Task: estimate the r²SCAN+rVV10 result for a surface Ta atom (bonded to H and 10 Ta, and to C and Al of the adsorbate; 0.1 Å above the adsorbate-free surface's top heavy atom; one of 2 alike) beside the adsorbed product of the step AlMe2* → AlMe* + Me* (earlier: AlMe3 monomer dissociates at its bond to Me) on adsorbate-free Ta(110) (surface concentration Γ = 0.81 nm⁻²) (remark: the product may have lower forms).
Answer: bond length Ta-H 2.19 Å, shortest bond length Ta-Ta 2.81 Å, longest bond length Ta-Ta 3.41 Å, bond length Ta-C (to the adsorbate) 2.46 Å and bond length Ta-Al (to the adsorbate) 2.77 Å